[PBE+D2] TiO₂ (P3₂21): calculated VBM–CBM gap = 3.42 eV; vs lab value: TiO2 (phase not stated): band gap 3.2 eV (pure)
[DFT-HSE06] zinc-blende SiGe (F-43m), +2% uniaxial strain along [111]: calculated VBM–CBM gap = 1.04 eV; vs lab value: Si0.5Ge0.5 (alloy, amorphous): optical gap 1.45 eV (film, hydrogenated a-Si,Ge:H, about 50 at.% Ge, glow discharge, Tauc plot)
[HSE06@PBE] β-GaS (P63/mmc), -0.75% biaxial strain in the (0001) plane: calculated VBM–CBM gap = 2.32 eV; vs lab value: unstrained GaS (P63/mmc): band gap 2.53 eV
[DFT-PBEsol] AlBP2 (P1), P1 order: calculated VBM–CBM gap = 0.64 eV